Crystal  Case  Theory  Remark  Result
amorphous In-Zn oxide (In:Zn = 1:1)  In atom (bonded to 5 O at 2.08 to 2.42 Å), defect-free, quenched sample 2  HSE06 on r²SCAN geometries  such values missed their lab check, which had only other elements; a learned potential made the glass  ¹¹⁵In quadrupolar coupling constant C_Q 186 MHz
a free-standing (101) film of 8 cation layers cut from polar orthorhombic (Pca21) ZrO2  polar axis c, at -1.5% biaxial strain, bare, faces named by its polarization as cut  HSE06 on r²SCAN+rVV10 geometries  not checked against measurements; the film left that phase as it relaxed, and what it became depends on the search; the k-mesh can miss a band edge  ionization energy at the positive polar face 6.85 eV; IP (P⁻ surface) 6.84 eV; EA of the positively polarized surface 1.93 eV; EA of the negatively polarized surface 1.92 eV; calculated energy gap (counting any surface states) 4.92 eV
In-Ga-Zn oxide (amorphous, 1:3:6 metal atomic ratio)  Zn atom (bonded to 4 O and 1 H; to 4 O without the defect; 1.77 Å from the defect) at interstitial H (charge -1; as H on metal; nearest metals Ga at 1.7 Å, Zn at 1.8 Å, Ga at 2.2 Å, Ga at 2.6 Å and In at 3.5 Å)  DFT-r2SCAN  such values missed their lab check; a learned potential made the glass; usually not the lowest form at this charge  ⁶⁷Zn NQCC (C_Q) 22.9 MHz; quadrupolar asymmetry 0.34
pristine p(2×2)-reconstructed Si(100) with buckled dimers  surface Si atom (bonded to 3 Si, and to C of the adsorbate; 0.3 Å below the adsorbate-free surface's top heavy atom) beside reacted Si(OEt)4 (split into C6H15O3Si (on Si) and C2H5O (on Si)), adsorbate coverage of 0.85 per nm²  r²SCAN+rVV10  other products may be lower  length of the shortest silicon–silicon bond 2.34 angstrom; maximum Si–Si bond length 2.41 angstrom; Si–C(ads) bond length 1.95 angstrom
polar orthorhombic (Pca2_1) Hf0.5Zr0.5O2, La on 6.25% of cation sites, Ti on 3.12% of cation sites, compensating O vacancies on 1.56% of O sites  cell and ions relaxed to zero stress, single Zr15Hf14La2TiO63 SQS cell  r²SCAN+rVV10  -  mass density 7.929 g/cm^3; effective polar phonon frequency 290 1/cm
a-Al2O3 (7.2 OH/nm²)  H2 adsorbed on a full inhibitor layer of (dimethylamino)trimethylsilane (bound by SiMe3(NMe2) + H* → SiC3H9* + C2H7N; 2.7 per nm²), supercell area of 1.11 nm²  r²SCAN+rVV10  one patch of a glass that a learned potential made; the slab has a lower form  change in the cell's dipole moment on adsorption (positive if its positive end points outward) 0.01 e Å; ZPE correction to E_ads 0.04 eV; entropy change on adsorption (harmonic approximation, 250 °C, 1 bar) -69 J/(mol K)
the gas-phase reaction Zr(NMe2)3(SH) → Zr(NMe2)3 + SH  -  a collision-limit estimate on r²SCAN-D4//PBE0-D3(BJ)  not checked against measurements  upper limit of log10 k∞ (k∞ in s⁻¹) at 200 °C -26.2; upper limit of log10 k∞ (k∞ in s⁻¹) at 300 °C -18.6; upper limit of log10 k∞ (k∞ in s⁻¹) at 400 °C -13.3
non-crystalline Ga-Zn oxide of metal composition Ga:Zn = 1:2  O atom (neighbours Zn at 1.93 Å (which has 4 O), Zn at 1.97 Å (4 O), Ga at 1.99 Å (3 O), Zn at 2.28 Å (5 O); 2.59 Å from the defect) at an O vacancy (charge +1; the missing O was bonded to 1 Ga and 2 Zn; nearest metals Ga at 1.7 Å, Zn at 2.0 Å, Zn at 2.3 Å, Ga at 3.2 Å and Ga at 3.5 Å)  DFT-r2SCAN  a learned potential made the glass; this form is never the stable one in HSE06  local s spin magnetization inside the PAW sphere 0.006 electrons; p contribution to the atom's net spin in its projector augmented-wave (PAW) sphere 0.060 electrons
4H-SiC(000-1) with all other sites capped by H  reaction N2(g) → N2* (addition to dangling bonds; one N atom bonds to each site) at two neighbouring top atoms (bare C and bare C), surface supercell of 0.98 nm²  ωB97M-V//r²SCAN+rVV10  not checked against measurements  precursor-state adsorption energy before reaction (negative = bound) -0.13 eV; E(product) − E(separated reactants) 0.09 eV
the reaction CH3N(C)CH2CNCH3* + O* → CH3N(C)CH2CNCH2* + OH* on Ni(111)  -  harmonic transition-state theory on optB88-vdW//rev-vdW-DF2  the same calculation in rev-vdW-DF2 missed its lab check on barriers  log10 of the site-normalized forward rate constant in s⁻¹ at unit coverages, 200 °C 1.3; log10 of the site-normalized forward rate constant in s⁻¹ at unit coverages, 300 °C 3.3; log10 of the site-normalized forward rate constant in s⁻¹ at unit coverages, 400 °C 4.7; log10 of the reverse reaction rate per site in s⁻¹ at unit coverages and 300 °C 8.9
gas-phase reaction cyclo[CH(SiI3)CHCHCHCH] → Cp + SiI3  -  a collision-limit estimate on PBE0-D3(BJ) with Lindemann falloff  not checked against measurements  upper bound on the rate constant as log10(k/s⁻¹), 300 °C, 100 Pa N2 -4.2
TiSi2(001) (Strukturbericht C54, clean surface)  B atom (in B2H6; bonded to 3 H, and to Si and Ti of the surface) of reacted B2H6 (rearranged), adsorbate coverage of 0.64 per nm²  r²SCAN ΔSCF on r²SCAN+rVV10 geometries  its lab check passed, but had no case like this; the thin slab distorts; the surface is metastable, as it has a lower form; other products may be lower  BE(B 1s) relative to the Fermi edge with single-line experimental calibration 188.79 eV